- SrCuZnAl in R3m, rhombohedral: r2SCAN K_0 54 GPa
- Er₄Os₇Ge₆ in Im3̄m, cubic: r2SCAN K_0 188 GPa